compound  space group  case  method  result
Ni3AgIn5  I-4m2  -  PET-OMat-S (machine-learned potential)  C44 23.54 GPa; ν (Hill average) 0.338; speed of sound (longitudinal, polycrystalline) 3.763 km/s; shear sound speed (polycrystalline) 1.862 km/s; θD from elastic constants 230.2 K
Nb4Mo3Ni2  P-3m1  -0.75% uniaxial strain along [1-100]  optB86b-vdW  D(E) averaged from about 0.2 eV below to about 0.2 eV above EF 1.127 states/eV per atom